First-principles data

formula; symmetry; system; functional; remark; result
TiN; Fm-3m, no. 225; Rh diffusing by the vacancy mechanism, on N's site, paired with a vacancy of N; r²SCAN; -; "Rh magnetic moment in the lowest-energy configuration 0 μ_B; defect-induced volume change upon relaxation, lowest-energy state 13.2 Å3; closest Rh-Ti contact in the lowest-energy structure 2.32 Å"
reaction Rh(EtCp)(chd)* → Rh(EtCp)* + chd* on Rh(211) precovered with 7.9 NH per nm²; -; 1.78 nm² cell, chd: 1,3-cyclohexadiene; r2SCAN+rVV10//rev-vdW-DF2; "the same calculation in rev-vdW-DF2 missed its lab check on clean surfaces' barriers; any barrier to entering the layer is left out; the slab's lower magnetic state isn't used"; Ea,app (from the gas-phase reactant) -0.64 eV
zircon-type ZrSiO₄; -; Y–vacancy complex (Y_Zr–V_O), charge +1, atom: Y with 7 O at 2.15 to 2.38 Å, part of the defect; PBEsol ΔSCF on r2SCAN geometries; such values missed their lab check, which had only other elements; Y 3d core-level binding energy shift relative to substitutional Y on the Zr site in charge state -1 0.94 eV
CuAu-I ordered InGaAs2; P-4m2; Pd migration by the interstitial mechanism, an ordered alloy, path: the lowest for long-range travel within one plane, charge 0; r²SCAN; "a rival form or path lies close; not checked against measurements"; "lowest principal component of the activation elastic dipole tensor, transition state minus the orientation average of the ground state (positive if the crystal expands) -0.1 eV; ΔP2 (ΔP1 ≤ ΔP2 ≤ ΔP3), principal values of the saddle-point elastic dipole minus the orientation-averaged ground-state dipole, positive = expansive 1.5 eV; largest principal value of the saddle-point elastic dipole tensor relative to the orientationally averaged ground-state dipole tensor (positive for lattice expansion) 3.8 eV"
bixbyite In₂O₃; Ia-3, no. 206; Mo–N complex (Mo_In–N_O), charge +1, spin 1/2, on the In site with 6 O at a mean 2.19 Å, about C1 symmetry, nucleus: Mo with 1 N at 1.76 Å and 5 O at 1.99 to 2.21 Å, part of the defect and with the most spin; HSE; "transition-metal guests' couplings missed their lab check; the orbital term is left out, and may be large"; "principal value of A(⁹⁵Mo) smallest in magnitude 61.0 MHz; ⁹⁵Mo HFC tensor principal component (intermediate in magnitude) 79.6 MHz; ⁹⁵Mo principal hyperfine coupling constant of largest magnitude 167 MHz; ⁹⁵Mo Fermi-contact coupling AFC (core-polarization part) 19.5 MHz"
the reaction SiH4* + Br* → SiH3* + HBr* on Si-terminated Mo5Si3(110); -; -; optB88-vdW//rev-vdW-DF2; not checked against measurements; reaction energy for separately adsorbed reactants and products 1.25 eV
Ti3SiC2; P63/mmc; In migration by the vacancy mechanism, on Si's site, paired with a vacancy of Si; optB86b-vdW on r2SCAN geometries; not checked against measurements; solute–vacancy binding energy (positive = attractive) -0.03 eV
monoclinic HfO₂; -; Zr–Zr complex (Zr_Hf–Zr_Hf), net spin 0 μB at charge 0 and 1 μB at charge -1; r²SCAN; "one charge would lose its carrier to a band; the host also self-traps holes; such energies were too low in their lab check"; vertical PL energy, valence band hole captured by the defect at q = -1 3.84 eV
CH₃CH₂CH₃* → CH₃CH₂CH₂* + H* on Si/Ti-terminated Ti₅Si₃(0001); -; -; r2SCAN+rVV10//rev-vdW-DF2; "the same calculation in rev-vdW-DF2 missed its lab check; run without spin, with rev-vdW-DF2's change with spin added; the program warned about an electronic state"; "activation barrier relative to the adsorbed reactant 0.36 eV; Ea,app (from the gas-phase reactant) -0.19 eV"
m-HfO₂(001) between two Ti₃AlC(001) contacts; -; "Ti atom (bonded to 2 C at 2.02 Å, 1 F at 2.14 Å and 2 Al at 2.77 to 2.88 Å; bonded to the added F; 2.1 Å into the electrode from the electrode's other outer plane) at interstitial F (4.1 Å into the electrode from the electrode's outer plane) in a stack"; r2SCAN ΔSCF; "atoms' shifts narrowly missed their lab check; one small model of the interface; the stack's own moments are left out"; EB(Ti 2p, with defect) − EB(Ti 2p, same atom without defect) 0.24 eV
amorphous In-Zn oxide (In:Zn = 2:1); -; "Zn atom (bonded to 4 O; to 5 O without the defect; 2.73 Å from the defect) at an O vacancy (charge +2; the missing O was bonded to 3 In and 1 Zn; nearest metals In at 2.3 Å, In at 2.3 Å, In at 2.6 Å, Zn at 2.7 Å and In at 3.3 Å)"; r²SCAN; "such values missed their lab check; a learned potential made the glass; includes a lasting rearrangement of the glass"; "⁶⁷Zn quadrupole coupling C_Q (eQV_zz/h) 30.5 MHz; η (EFG) 0.23"
Ti segregated at the Σ9 (114)[1-10] symmetric tilt grain boundary in fcc Ir; -; one solute atom per 1.25 nm²; RPBE; "only its sign in r2SCAN was checked against measurements; the parted cell's thin grains changed as it relaxed"; free-surface minus interface segregation energy per solute atom (Rice-Wang, negative = embrittling), with the most stable site on either fracture surface -0.15 eV
amorphous Ga-Zn oxide (Ga:Zn = 2:1); -; "O atom (bonded to 2 Ga and 1 Zn; 3.63 Å from the defect) at interstitial H (charge -1; as H on metal; nearest metals Ga at 1.6 Å, Ga at 2.7 Å, Zn at 3.0 Å, Zn at 3.0 Å and Ga at 3.1 Å)"; HSE06 on r2SCAN geometries; "such values missed their lab check; a learned potential made the glass; usually not the lowest form at this charge"; electric quadrupole coupling constant C_Q of the O-17 nucleus 4.58 MHz
α-cristobalite SiO₂(101) with a single-silanol surface concentration of 4.9 × 10¹⁴ cm⁻²; -; "reaction O-SiMe2Cl* + NH3 → O-SiMe2(NH2)* + HCl (co-reactant's ligand exchange; following O-H* + SiMe2Cl2 → O-SiMe2Cl* + HCl; the grafted Si is bonded to one O of the surface), 1.63 nm² cell"; r2SCAN+rVV10; "this method missed its lab check on barriers; a higher saddle may lie on the way"; "barrier height ΔE‡ referenced to the adsorbed reactant state 0.78 eV; transition-state energy relative to the separated reactants 0.09 eV; reverse barrier from an intermediate 0.68 eV; overall barrier height including desorption, max(Ej − Ei) over all states i and later states j 1.03 eV"
the aqueous cleavage of the Hf-N bond of HfF3-NH2 (a cluster model of the oxidised surface of a nitride of Hf) by H3PO4; -; 3 further explicit waters, etchant at 1 mol/L, a path on which the metal first binds the new group; ωB97M-V/SMD//B3LYP-D4; "this method missed its lab check; the metal has fewer neighbors than in many solids, so may react far more easily than its film; the metal may hold too few waters; ωB97M-V's barriers on metals are below measured ones"; "gas-phase ΔEel part of the activation Gibbs energy at 25 °C 57.3 kJ/mol; continuum solvation component of the Gibbs free energy barrier at 25 °C -16.1 kJ/mol; zero-point energy contribution to the Gibbs free energy of activation at 25 °C 2.4 kJ/mol; thermal enthalpy component of the free energy barrier at 25 °C -2.8 kJ/mol; −TΔS‡ at 25 °C 7.6 kJ/mol"
wurtzite ZnO; -; S–vacancy complex (S_O–V_O), net spin 1 μB at charge +1 and 0 μB at charge 0; HSE; "one charge is never the lowest (negative U); such barriers missed their lab check, and real ones can be far lower"; "Marcus barrier for electron capture in charge state +1 0.00 eV; hole capture barrier Eb (classical, CCD, initial charge state q = 0) 0.06 eV; Marcus barrier for hole capture in charge state 0 0.03 eV"
luzonite AlGa₃As₄; P-43m, no. 215; B incorporated on the As sublattice (B_As), an ordered alloy; HSE; -; "shortest B–Ga bond length, q = -1 2.10 Å; off-centre displacement of the B atom at charge -1 0.08 Å; shortest B–Ga bond length, q = -2 2.08 Å; off-centre displacement of the B atom at charge -2 0.03 Å"
gaseous SiH2Et; -; name: ethyldihydridosilicon; binary-encounter-Bethe (BEB) theory on Hartree-Fock orbitals with an ωB97M-V threshold; this method missed its lab check; maximum total electron-impact ionization cross section 9.81 Å²
zinc-blende GaP; F-43m, no. 216; Mg–H complex (Mg_Ga–Hᵢ), charge 0, Cs symmetry, local vibrational mode: the highest of 6, mainly a stretch of P-H; RPBE at r2SCAN's lattice; "the cell may be too small; rough, as the stretch pulls hard on its neighbours"; harmonic vibrational frequency (64-site supercell, single k-point) 2288 cm⁻¹
gaseous Si(SiH3)F; -; name: fluoro(silyl)silicon; binary-encounter-Bethe (BEB) theory on G0W0 levels//ωB97X-D3(BJ); not checked against measurements; "total electron ionization cross section at 70 eV 9.18 Å²; total electron ionization cross section at 100 eV 8.69 Å²; total electron ionization cross section at 200 eV 6.68 Å²; total electron ionization cross section at 500 eV 3.85 Å²; total electron ionization cross section at 1000 eV 2.32 Å²"
reaction Cu(hfac)(vtms)* → Cu(CF3C(O)CC(CF3)O)(vtms)* + H* on Al-terminated θ-CuAl2(001) precovered with 15.9 Al per nm²; -; 1.83 nm² cell, hfac: hexafluoroacetylacetonate, vtms: vinyltrimethylsilane, SiC5H12; rev-vdW-DF2; "this method missed its lab check on clean surfaces' barriers; the barrier may be far too high, as the path may not begin at the reactant's lowest pose; the clean surface was searched harder than the layer"; ΔETS relative to the clean surface (gas-phase reference for both) 1.16 eV
zinc-blende InP; F-43m, no. 216; N–O complex (N_P–O_P), charge -1, atom: N with 4 In at 2.20 to 2.34 Å, part of the defect; r²SCAN; -; ground-state q_Bader(N) -1.25 e
amorphous Si2N2O with 1.7 NH2, 3.4 OH and 3.4 NH per nm²; -; "etch step (*NH)(*O)Si(OH)2 + H2O(g) → (*O)Si(OH)3 + *NH2 (H2O breaking the Si-N back bond; once the site has reacted with 1 H2O), at the Si that starts bonded to O at 1.62, O at 1.63, O at 1.66 and N at 1.71 Å, whose 1.71 Å bond breaks, 1.18 nm² cell"; RPBE//r2SCAN+rVV10; "r2SCAN+rVV10 missed its lab check on barriers; its edge-sharing tetrahedra may be unusually reactive; one patch of a glass that a learned potential made; one site of one small amorphous model; the surface is metastable, as it has a lower form"; "ΔE‡ relative to the adsorbed reactants 2.19 eV; transition-state energy relative to the separated reactants 1.76 eV; reverse activation barrier 0.35 eV"
CH₃ on the Si-terminated RhSi(011) surface (MnP type, axes b < a < c) with a precoverage of 8.8 Cl per nm²; -; 1.58 nm² cell; r2SCAN+rVV10//rev-vdW-DF2; the same calculation in rev-vdW-DF2 missed its lab check on clean surfaces; "ΔE_ads (negative for stable adsorption) -1.93 eV; adsorption energy relative to that on the clean surface (positive = destabilized) 0.66 eV"